Calculations on the gas-phase reaction SiCl(CH3)3 + Si(NH2)4 → Si(CH3)3(NH2) + SiCl(NH2)3 (second reactant: a molecular model of an amino group; surface modeled: silicon nitride) with r2SCAN-D4//ωB97X-D3(BJ) (remark: not checked against measurements) yield a relative enthalpy ΔH of the singlet TS in step 2 of 2 at 298 K (separated reactants as zero) of 68.9 kJ mol⁻¹. With HSE06 on r2SCAN geometries, we obtain for interstitial Tl in organosilicate glass (SiCOH) with a CH3/Si ratio of 2/3 (Fermi energy at midgap) (remark: not checked against measurements; the glass is a bond-switching model) an equilibrium charge state of 1 e.